When the decomposition of surface-bound MoO<sub>2</sub>I to surface-bound MoOI and oxygen adatom on Mo(110) is calculated with harmonic transition-state theory on RPBE//rev-vdW-DF2 (remark: the saddle has no imaginary mode on a rigid slab; an earlier saddle may be higher), the log10 of the backward rate constant in s⁻¹ (300 °C, per site at unit coverages) is 6.6.
When the reaction SiH3SiH2SiH2* → SiH2SiH2* + SiH3* on Si-terminated TaSi2(10-12) is calculated with harmonic transition-state theory on rev-vdW-DF2 (remark: this method missed its lab check on barriers; an adsorbate has partly split), the log10 of the backward rate constant in s⁻¹ (300 °C, per site at unit coverages) is 3.6.
When H elimination from adsorbed cyclo[C(CH<sub>2</sub>CH<sub>3</sub>)(SiH<sub>3</sub>)CHCHCHCH] to adsorbed cyclo[C(CH<sub>2</sub>CH<sub>3</sub>)(SiH<sub>2</sub>)CHCHCHCH] plus adsorbed H on the Si-terminated NiSi<sub>2</sub>(111) surface is calculated with harmonic transition-state theory on RPBE//rev-vdW-DF2, the log10 of the backward rate constant in s⁻¹ (300 °C, per site at unit coverages) is 3.7 and the log10 of the reaction probability per collision from the gas (300 °C) is -14.5.
We ran harmonic transition-state theory on RPBE//rev-vdW-DF2 on SiFCH3(a) → SiCH3(a) + F(a) on the Si-terminated (112) face of the tetragonal polymorph of WSi2 (remark: the surface itself rearranges; a lower minimum than the products' lies just after the saddle) and found that its log10 of the backward rate constant in s⁻¹ (300 °C, per site at unit coverages) is 3.3.
When Co(tmeda)Cl<sub>2</sub> + AlI<sub>3</sub> → Co(tmeda)Cl + AlClI<sub>3</sub> with each species adsorbed on Al/Co-terminated CoAl(110) (tmeda: tetramethylethylenediamine) is calculated with harmonic transition-state theory on r2SCAN+rVV10//rev-vdW-DF2 (remark: the same calculation in rev-vdW-DF2 missed its lab check on barriers; the energy of spin polarization is rev-vdW-DF2's; may be too high, as its change with spin is borrowed; only an estimate, as no saddle converged; the slab's lower magnetic state isn't used; further bonds break past the saddle), the log10 of the backward rate constant in s⁻¹ (300 °C, per site at unit coverages) is 10.9.
We ran harmonic transition-state theory on r2SCAN+rVV10//rev-vdW-DF2 on the surface reaction CCHCHCHC_ads → CHCHCHC_ads + C<sub>ads</sub> at the Al/Sc-terminated (111) surface of Al<sub>3</sub>Sc (remark: the same calculation in rev-vdW-DF2 missed its lab check on barriers; an adsorbed atom has sunk below the surface) and found that its log10 of the backward rate constant in s⁻¹ (300 °C, per site at unit coverages) is -1.5.
We ran harmonic transition-state theory on r2SCAN+rVV10//rev-vdW-DF2 on the reaction SiC* → C* + Si* on Co/Si-terminated CoSi(100) (remark: the same calculation in rev-vdW-DF2 missed its lab check on barriers; the surface itself rearranges; the slab's lower magnetic state isn't used) and found that its log10 of the backward rate constant in s⁻¹ (300 °C, per site at unit coverages) is 9.9.
We ran harmonic transition-state theory on rev-vdW-DF2 on H<sub>2</sub>(a) → 2 H(a) over Rh(111) predosed with H to 7.9 atoms/nm² (1.01 nm² cell) (remark: this method missed its lab check on clean surfaces' barriers) and found that its log10 of the backward rate constant in s⁻¹ (300 °C, per site at unit coverages) is 8.7 and its log10 of the reaction probability per collision from the gas (300 °C, if the layer doesn't block it) is 0.0.